r2SCAN on HSE06 geometries gives the B_Si–O_i pair in 4H-carborundum (4H polytype, charge 0, spin 1/2, on the hexagonal site of Si, about C1 symmetry, nucleus: C with 4 Si at 1.87 to 1.89 Å, 2.83 Å from the atom with the most spin, mean of 2 alike) (remark: in a test radical the isotropic part was over 25% off the all-electron value) a ¹³C isotropic hyperfine parameter a_iso of 28.6 MHz and an axial component b of the carbon-13 hyperfine tensor (A∥ = a + 2b) of 4.75 MHz.